Formula & Case & Functional & Remark & Result \\
\hline
breakup of surface-bound CCHCHCCHC into adsorbed CHCCHCHC and a C adatom on the (111) face of rhodium already carrying 3.0 iodine atoms per square nanometer & lateral cell area: 1.01 nm² & harmonic transition-state theory on optB88-vdW//rev-vdW-DF2 & the same calculation in rev-vdW-DF2 missed its lab check on clean surfaces' barriers & log10 of the forward rate constant in s⁻¹ (200 °C) -1.1; log10 of the forward rate constant in s⁻¹ (300 °C) 1.3; log10 of the forward rate constant in s⁻¹ (400 °C) 3.0; log10 of the backward rate constant in s⁻¹ (300 °C, per site at unit coverages) 1.2 \\
the reaction Ru(cyclo[C(CH2CH2)CHCHCHCH])* → Ru* + cyclo[C(CH2CH2)CHCHCHCH]* on Ru(10-11) & - & harmonic transition-state theory on r2SCAN+rVV10//rev-vdW-DF2 & the same calculation in rev-vdW-DF2 missed its lab check on barriers; DFT didn't follow the whole path & log10 of the forward rate constant in s⁻¹ (200 °C) -2.6; log10 of the forward rate constant in s⁻¹ (300 °C) 0.0; log10 of the forward rate constant in s⁻¹ (400 °C) 1.8; log10 of the backward rate constant in s⁻¹ (300 °C, per site at unit coverages) -2.0 \\
reaction of adsorbed Mo(NH3)Cl5 to form adsorbed Mo(HCl)(NH2)Cl4 at the molybdenum/nitrogen-terminated (001) face of beta-phase Mo2N & - & harmonic transition-state theory on rev-vdW-DF2 & this method missed its lab check on barriers; only an estimate, as no saddle converged & log10 of the forward rate constant in s⁻¹ (200 °C) -6.5; log10 of the forward rate constant in s⁻¹ (300 °C) -3.0; log10 of the forward rate constant in s⁻¹ (400 °C) -0.5 \\
the reaction Hf(HBr)NBr* → HfNBr* + HBr* on Hf/N-terminated HfN(100) & - & harmonic transition-state theory on rev-vdW-DF2 & this method missed its lab check on barriers; the program warned about an electronic state; freeing the products takes more than this barrier; a reactant or product has no intact minimum; further bonds break past the saddle & log10 of the forward rate constant in s⁻¹ (200 °C) 9.6; log10 of the forward rate constant in s⁻¹ (300 °C) 10.2; log10 of the forward rate constant in s⁻¹ (400 °C) 10.6 \\
H-transfer step from adsorbed CCHCHCHCCC to the Mo(110) surface, CCHCHCHCCC* → CCCHCHCCC* + H* & - & harmonic transition-state theory on rev-vdW-DF2 & this method missed its lab check on barriers; the barrier may be far too high, as the path may not begin at the reactant's lowest pose & log10 of the forward rate constant in s⁻¹ (200 °C) 8.5; log10 of the forward rate constant in s⁻¹ (300 °C) 9.3; log10 of the forward rate constant in s⁻¹ (400 °C) 9.8; log10 of the backward rate constant in s⁻¹ (300 °C, per site at unit coverages) 3.9 \\
the reaction CH3CH2CH2CH* → CH3CH2CH2C* + H* on Si-terminated ZrSi2(021) (axes c < a < b) & - & harmonic transition-state theory on optB88-vdW//rev-vdW-DF2 & the same calculation in rev-vdW-DF2 missed its lab check on barriers & log10 of the forward rate constant in s⁻¹ (200 °C) 5.4; log10 of the forward rate constant in s⁻¹ (300 °C) 6.7; log10 of the forward rate constant in s⁻¹ (400 °C) 7.6; log10 of the backward rate constant in s⁻¹ (300 °C, per site at unit coverages) 3.8 \\
H-transfer step from adsorbed CH2CCHC to the Ni(111) surface, CH2CCHC* → CHCCHC* + H* & - & harmonic transition-state theory on RPBE//rev-vdW-DF2 & - & log10 of the forward rate constant in s⁻¹ (200 °C) 6.9; log10 of the forward rate constant in s⁻¹ (300 °C) 8.0; log10 of the forward rate constant in s⁻¹ (400 °C) 8.8; log10 of the backward rate constant in s⁻¹ (300 °C, per site at unit coverages) 6.0 \\
H-transfer step from adsorbed NH2NH to the Ir(211) surface, NH2NH* → NH2N* + H* & - & harmonic transition-state theory on RPBE//rev-vdW-DF2 & - & log10 of the forward rate constant in s⁻¹ (200 °C) 3.9; log10 of the forward rate constant in s⁻¹ (300 °C) 5.7; log10 of the forward rate constant in s⁻¹ (400 °C) 6.9; log10 of the backward rate constant in s⁻¹ (300 °C, per site at unit coverages) -1.7 \\
elementary step *SiHN(C(CH3)(NCH(CH3)2))(CH(CH3)2) → *iPr-amd + *SiH on NiSi(111) (Ni/Si-terminated) & iPr-amd: N,N'-diisopropylacetamidinate & harmonic transition-state theory on rev-vdW-DF2 & this method missed its lab check on barriers; the surface itself rearranges; the saddle has no imaginary mode on a rigid slab & log10 of the forward rate constant in s⁻¹ (200 °C) 7.4; log10 of the forward rate constant in s⁻¹ (300 °C) 8.2; log10 of the forward rate constant in s⁻¹ (400 °C) 8.8 \\
the reaction Ti(CH3CH(CH3)O)2(NH2)* + H* → Ti(CH3CH(CH3)O)(NH2)* + CH3CH(CH3)OH* on N/Ti-terminated TiN(100) & - & harmonic transition-state theory on rev-vdW-DF2 & this method missed its lab check on barriers; the saddle is only one stage's, and another may be higher; DFT didn't follow the whole path & log10 of the forward rate constant in s⁻¹ (200 °C, per site at unit coverages) -3.9; log10 of the forward rate constant in s⁻¹ (300 °C, per site at unit coverages) -0.8; log10 of the forward rate constant in s⁻¹ (400 °C, per site at unit coverages) 1.3; log10 of the backward rate constant in s⁻¹ (300 °C, per site at unit coverages) 9.8 \\
TaF5* + NH2* formation from Ta(NH2)F5* on the (10-11) plane of ε-TaN with a terminating N layer & - & harmonic transition-state theory on r2SCAN+rVV10//rev-vdW-DF2 & the same calculation in rev-vdW-DF2 missed its lab check on barriers; a bond is so stretched that an adsorbate may be little more than its pieces; the barrier may be far too high, as the path may not begin at the reactant's lowest pose & log10 of the forward rate constant in s⁻¹ (200 °C) 1.5; log10 of the forward rate constant in s⁻¹ (300 °C) 3.8; log10 of the forward rate constant in s⁻¹ (400 °C) 5.4 \\
Al(CH3)3(ads) → Al(CH3)2(ads) + CH3(ads) on Al3Ti(110) with Al termination & - & harmonic transition-state theory on RPBE//rev-vdW-DF2 & no saddle, as the path falls straight to the products; further bonds break past the saddle & log10 of the forward rate constant in s⁻¹ (200 °C) 13.0; log10 of the forward rate constant in s⁻¹ (300 °C) 13.1; log10 of the forward rate constant in s⁻¹ (400 °C) 13.1; log10 of the backward rate constant in s⁻¹ (300 °C, per site at unit coverages) 9.1; log10 of the reaction probability per collision from the gas (300 °C) -5.2 \\
the reaction SiN* → N* + Si* on Si-terminated NbSi2(10-12) & - & harmonic transition-state theory on RPBE//rev-vdW-DF2 & - & log10 of the forward rate constant in s⁻¹ (200 °C) 1.8; log10 of the forward rate constant in s⁻¹ (300 °C) 3.7; log10 of the forward rate constant in s⁻¹ (400 °C) 5.0 \\
the reaction Al(CH3CH(CH2)CH3)2* + RhCl(CO)2* → Al(CH3CH(CH2)CH3)2Cl* + Rh(CO)2* on Al/Rh-terminated RhAl(110) & - & harmonic transition-state theory on rev-vdW-DF2 & this method missed its lab check on barriers & log10 of the forward rate constant in s⁻¹ (200 °C, per site at unit coverages) 7.9; log10 of the forward rate constant in s⁻¹ (300 °C, per site at unit coverages) 8.8; log10 of the forward rate constant in s⁻¹ (400 °C, per site at unit coverages) 9.3 \\
reaction SiH2SiH2* → 2 SiH2* on Si/Ti-terminated C54-TiSi2(131) (axes a < b < c) & - & harmonic transition-state theory on optB88-vdW//rev-vdW-DF2 & the same calculation in rev-vdW-DF2 missed its lab check on barriers; the saddle has no imaginary mode on a rigid slab; the barrier may be too low, as DFT didn't follow the whole path & log10 of the forward rate constant in s⁻¹ (200 °C) 10.2; log10 of the forward rate constant in s⁻¹ (300 °C) 10.6; log10 of the forward rate constant in s⁻¹ (400 °C) 10.9; log10 of the backward rate constant in s⁻¹ (300 °C, per site at unit coverages) 3.0 \\
H atom transfer from adsorbed CH2CC to the Si-terminated CoSi2(111) surface, leaving CHCC* & - & harmonic transition-state theory on RPBE//rev-vdW-DF2 & - & log10 of the forward rate constant in s⁻¹ (200 °C) 1.8; log10 of the forward rate constant in s⁻¹ (300 °C) 3.8; log10 of the forward rate constant in s⁻¹ (400 °C) 5.2; log10 of the backward rate constant in s⁻¹ (300 °C, per site at unit coverages) 7.4 \\
reaction Sc(CH3)Cp2* + H* → ScCp2* + CH4* on Al/Sc-terminated Al3Sc(111) & - & harmonic transition-state theory on RPBE//rev-vdW-DF2 & the barrier may be far too high, as the path may not begin at the reactant's lowest pose & log10 of the forward rate constant in s⁻¹ (200 °C, per site at unit coverages) 4.8; log10 of the forward rate constant in s⁻¹ (300 °C, per site at unit coverages) 6.5; log10 of the forward rate constant in s⁻¹ (400 °C, per site at unit coverages) 7.6; log10 of the backward rate constant in s⁻¹ (300 °C, per site at unit coverages) -1.1 \\
CHCN(ads) → CH(ads) + CN(ads) on RuAl(100) with Al termination & - & harmonic transition-state theory on rev-vdW-DF2 & this method missed its lab check on barriers & log10 of the forward rate constant in s⁻¹ (200 °C) -7.2; log10 of the forward rate constant in s⁻¹ (300 °C) -3.8; log10 of the forward rate constant in s⁻¹ (400 °C) -1.3; log10 of the backward rate constant in s⁻¹ (300 °C, per site at unit coverages) 3.3 \\
CH3OH(a) → CH2OH(a) + H(a) on the Si-terminated (112) face of the tetragonal polymorph of MoSi2 & - & harmonic transition-state theory on rev-vdW-DF2 & this method missed its lab check on barriers & log10 of the forward rate constant in s⁻¹ (200 °C) -3.6; log10 of the forward rate constant in s⁻¹ (300 °C) -0.8; log10 of the forward rate constant in s⁻¹ (400 °C) 1.2; log10 of the backward rate constant in s⁻¹ (300 °C, per site at unit coverages) -4.6; log10 of the reaction probability per collision from the gas (300 °C) -11.4 \\
reaction Ni(Me-amd)* → Ni* + Me-amd* on Al/Ni-terminated NiAl(110) & Me-amd: N,N'-dimethylacetamidinate & harmonic transition-state theory on RPBE//rev-vdW-DF2 & the saddle has no imaginary mode on a rigid slab & log10 of the forward rate constant in s⁻¹ (200 °C) 3.9; log10 of the forward rate constant in s⁻¹ (300 °C) 5.3; log10 of the forward rate constant in s⁻¹ (400 °C) 6.4; log10 of the backward rate constant in s⁻¹ (300 °C, per site at unit coverages) 8.4 \\
TiHBr3(ads) → TiBr3(ads) + H(ads) on Al-terminated γ-TiAl(110) & - & harmonic transition-state theory on r2SCAN+rVV10//rev-vdW-DF2 & the same calculation in rev-vdW-DF2 missed its lab check on barriers; the energy of spin polarization is rev-vdW-DF2's; the slab's lower magnetic state isn't used & log10 of the forward rate constant in s⁻¹ (200 °C) 7.9; log10 of the forward rate constant in s⁻¹ (300 °C) 8.8; log10 of the forward rate constant in s⁻¹ (400 °C) 9.4; log10 of the backward rate constant in s⁻¹ (300 °C, per site at unit coverages) 7.9 \\
TaF5* + SiI3* → TaF4* + SiFI3* step on the (10-12) surface of TaSi2 with Si termination & - & harmonic transition-state theory on rev-vdW-DF2 & this method missed its lab check on barriers; further bonds break past the saddle & log10 of the forward rate constant in s⁻¹ (200 °C, per site at unit coverages) 4.7; log10 of the forward rate constant in s⁻¹ (300 °C, per site at unit coverages) 6.0; log10 of the forward rate constant in s⁻¹ (400 °C, per site at unit coverages) 7.0; log10 of the backward rate constant in s⁻¹ (300 °C, per site at unit coverages) 11.8 \\
reaction Ti(N(CH3)2)2(Cp)* → Ti(N(CH3)2)(Cp)* + N(CH3)2* on Si-terminated TiSi(210) (axes b < c < a) & - & harmonic transition-state theory on RPBE//rev-vdW-DF2 & - & log10 of the forward rate constant in s⁻¹ (200 °C) 12.6; log10 of the forward rate constant in s⁻¹ (300 °C) 12.8; log10 of the forward rate constant in s⁻¹ (400 °C) 13.0; log10 of the backward rate constant in s⁻¹ (300 °C, per site at unit coverages) 8.4 \\
dissociation of adsorbed SiHI2 into adsorbed SiI2 and H on the Co/Si-terminated CoSi(100) surface & - & harmonic transition-state theory on rev-vdW-DF2 & this method missed its lab check on barriers & log10 of the forward rate constant in s⁻¹ (200 °C) 13.0; log10 of the forward rate constant in s⁻¹ (300 °C) 13.0; log10 of the forward rate constant in s⁻¹ (400 °C) 13.1; log10 of the backward rate constant in s⁻¹ (300 °C, per site at unit coverages) 12.6 \\